## LaYTe2N6 in Amm2
r²SCAN results
density: 6.151 g/cm³
mean distance to the nearest neighbour: 2.040 Å
lattice constant a: 6.314 Å
lattice constant b: 3.458 Å
lattice constant c: 14.02 Å
mean distance from the Te site to its 4 nearest neighbours: 1.975 Å

## Zn2SSe in I-42d
r²SCAN results
density: 4.760 g/cm³
mean distance to the nearest neighbour: 2.368 Å
lattice constant a: 5.527 Å
lattice constant c: 11.04 Å
mean distance from the Zn site to its 4 nearest neighbours: 2.394 Å

## Cd2Sn2SeTe3 in R3m
GGA-PBEsol results
density: 6.927 g/cm³
mean distance to the nearest neighbour: 2.994 Å
lattice constant a: 4.292 Å
lattice constant c: 41.66 Å
mean distance from the Cd site to its 6 nearest neighbours: 2.975 Å

## Na2RbPS4 in I-42m
r²SCAN results
density: 2.329 g/cm³
mean distance to the nearest neighbour: 2.411 Å
lattice constant a: 7.039 Å
lattice constant c: 8.365 Å
mean distance from the Rb site to its 8 nearest neighbours: 3.474 Å